Calculated properties

orthorhombic CdAlF5 in Immm; rSCAN; calculated E_g^dir: 5.608 eV
orthorhombic copper vanadium selenide in Imm2; MACE-MPA-0 (machine-learned potential); V/N: 22.2 Å3/atom
rhombohedral Nb2Ru3Sn2 in R3m; PET-OMAD-S (machine-learned potential); formation energy per atom: -0.29 eV atom⁻¹
trigonal TlCdCrBr6 in P312, in the TlCdCrCl6 lattice; sX-LDA; magnetic moment: 0.33 μB/atom